Computed values

Crystal & Space group & Case & Theory & Remark & Result & lab value \\
\hline
In2AsSb & Pmc21 & (110) surface, 3.9 Å film & DFT (r2SCAN) & - & IP 5.14 eV & - \\
full-Heusler Fe$_{2}$SiZr & - & neutral iron-on-silicon antisite (Fe$_{\mathrm{Si}}$), periodic cell with 32 atoms & DFT (r2SCAN) & doubtful: the moment doesn't fit the electron count, so bands are partly filled on this k-mesh & net spin magnetic moment per cell 5.158 μ_B; maximum site-projected spin moment 3.275 μ_B & - \\
(001)-oriented CaC2-type C$_{2}$Y surface & - & thickness t = 6.1 Å & DFT (r2SCAN) & - & computed bandgap 0.00 eV & bulk C2Y (CaC2 type (C11a), body-centred tetragonal, I4/mmm): band gap 0 eV (a metal, no gap) \\
Ti2AlC MAX phase & P63/mmc & Mo substituting for Al, 1 in 8 & DFT (PBEsol) & - & substitution energy 2.18 eV & - \\
Na2Li2NpO5 & Cm & Pb substituting for Na (site 1 of 2), 1 in 8 & hybrid DFT (HSE06) & doubtful & computed largest energy gap near the Fermi level 1.314 eV & - \\
(11$\bar{2}$0)-oriented CNNb$_{2}$ surface & P6$_{3}$/mmc & thickness t = 6.2 Å & DFT (PBEsol) & - & density of electronic states g(E) within roughly 0.2 eV on either side of the Fermi level 0.410 states/eV per atom & - \\
HfNbSSeTe$_{2}$ & P1 & - & r²SCAN+D3(BJ) & - & E$_{f}$ -1.03 eV/atom & - \\
(110)-oriented Mg$_{5}$Zn surface & P4/mmm & thickness t = 4.5 Å & DFT-LDA & doubtful: it includes the strain energy of another functional's geometry & surface energy 0.82 J/m2 & - \\
Pt3Ni4 & Immm & (010) surface, 7.1 Å film & DFT (r2SCAN) & - & net spin moment 0.68 μB/atom & - \\
AuO$_{3}$Sc & Cmmm & lead atom occupying a gold lattice site (Pb$_{\mathrm{Au}}$) (site 2 of 2), on 1 of 6 sublattice sites & hybrid DFT (HSE06) & doubtful: the cell isn't fully relaxed & computed largest energy gap near the Fermi level 2.529 eV; computed energy of the lowest unoccupied state relative to the highest occupied state 0.000 eV & - \\
IrPt3Ni3 & R-3 & - & PET-OMat-S (machine-learned potential) & - & E$_{f}$ -0.02 eV/atom & - \\
(001)-oriented C$_{2}$CrSc$_{2}$ surface & C2/m & thickness t = 11.0 Å & DFT (PBEsol) & - & density of electronic states g(E) within roughly 0.2 eV on either side of the Fermi level 0.610 states/eV per atom & - \\